tetragonal RuPt in P4/mmm, (110) face, 7.6 Å thick layer by PBEsol → work function φ 5.46 eV
CaGeO3 perovskite in Pnma, (100) surface, 10.6 Å film by r²SCAN+rVV10 → theoretical bandgap energy 2.40 eV
ZrNb2N in P4/nmm, (100) surface, 9.8 Å film by r2SCAN → work function φ 3.39 eV
monoclinic ordered Al$_2$Te$_{0.5}$S$_{1.5}$Se in Cm by r2SCAN → K$_0$ 31 GPa